DFT results

## niobium trialuminide (Al₃Nb) (space group I4/mmm), D0_22 structure, 0.2 at.% excess Nb
r2SCAN + dilute-defect thermodynamics results
remark: this method missed its lab check on diffusion in compounds; a lower path may exist
total effective activation energy (vacancy formation plus migration) for diffusion perpendicular to the c axis by Nb vacancies at 300 °C: 7.89 eV
effective Ea of diffusion by the divacancy mechanism at 300 °C, basal plane, sum of formation and migration energies: 7.30 eV